Computed values

Within r2SCAN+U, NiSnB<sub>2</sub>O<sub>6</sub> (R-3, no. 148) is found to have a density of 5.17 g/cm³ and an energy above competing phases of -30 meV/atom. Sc2O2Te (C2/c) was studied in r²SCAN, where its density equals 4.87 g/cm³ and its cohesive energy equals 6.24 eV/atom. Within r²SCAN, Pb2HfTiO6 (P21/c) is found to have a density of 9.27 g/cm³, an energy above competing phases of 30 meV/atom and a cohesive energy of 6.01 eV/atom. Within r²SCAN, Ga<sub>2</sub>NiMn<sub>2</sub>B<sub>2</sub> (P2/m, no. 10) is found to have a density of 7.44 g/cm³, an energy above competing phases of 161 meV/atom, a cohesive energy of 4.43 eV/atom and a states at Fermi level of 0.25 per eV per atom. Within r²SCAN, AlGa<sub>2</sub>Mn<sub>5</sub> (I4/mmm, no. 139) is found to have a density of 6.52 g/cm³, an energy above competing phases of 29 meV/atom, a cohesive energy of 3.38 eV/atom and a states at Fermi level of 0.49 per eV per atom. Within r2SCAN+U, PdNiAg<sub>2</sub>O<sub>4</sub> (P2/m, no. 10) is found to have a density of 7.41 g/cm³ and a states at Fermi level of 0.022 per eV per atom. In the lab, Li2CN2 (I4/mmm) shows a density of 1.51 g/cm³ (tetragonal). Li2CN2 (I4/mmm) was studied in r²SCAN, where its density equals 1.53 g/cm³, its energy above competing phases equals -367 meV/atom and its cohesive energy equals 4.83 eV/atom. Experiment gives RhGe (Pnma) a density of 9.7 g/cm³ (calculated from X-ray cell). Within r²SCAN, rhodium germanide (RhGe) (Pnma, no. 62) is found to have a density of 9.65 g/cm³, an energy above competing phases of -58 meV/atom, a cohesive energy of 5.22 eV/atom and a states at Fermi level of 0.46 per eV per atom.